DFT results

MgZnO₂ in space group Pmc2₁ doped to 2.6×10²¹ cm⁻³ with Sb on the Mg sublattice (12.5% of sites), chemically ordered alloy, neutral supercell dopants, host r2SCAN lattice constants, m site symmetry, SOC neglected | DFT (r2SCAN) (remark: not checked against measurements; the host is distorted throughout the cell; another form is close in energy, and other methods may prefer it) | computed mean position of the majority-spin Sb p level in the band gap with respect to the valence band top 2.97 eV | computed bottom of the majority-spin Sb p level in the gap above the valence band edge 2.89 eV | computed highest energy of the majority-spin Sb p-like gap state above the top of the valence band 3.04 eV | electron filling of the majority-spin antimony p level in the bandgap 100 % | on-site Sb contribution to the majority-channel Sb p state in the forbidden gap 50 %